Calculated properties

Crystal & Space group & Case & Method & Approximate Sc share of the projected DOS at the Fermi level [%] & Approximate Al share of the projected DOS at the Fermi level [%] & Approximate Zr share of the projected DOS at the Fermi level [%] \\
\hline
scandium trialuminide & Pm$\bar{3}$m & randomly distributed substitutional Zr on Sc sites, 5.8 defects per 100 lattice sites, i.e. 23% of the Sc sublattice & r2SCAN on PBEsol geometries & 54 & 30 & 16 \\